First-principles data

formula; case; method; result
gaseous Cd(OH)2; name: dihydroxocadmium; ωB97X-D3(BJ); "Hirshfeld charge on the Cd atom 0.66 e; Hirshfeld charge on each hydroxo ligand -0.33 e"
gaseous CdI⁺; singlet, cation of: cadmium monoiodide; ωB97X-D3(BJ); "Hirshfeld charge on the Cd atom 0.92 e; Hirshfeld charge on the I atom 0.08 e"
gaseous CdO⁺; doublet, cation of: cadmium monoxide; ωB97X-D3(BJ); "Hirshfeld charge on the Cd atom 1.15 e; Hirshfeld charge on the O atom -0.14 e; Hirshfeld spin population on the Cd atom -0.11; Hirshfeld spin population on the O atom 1.11"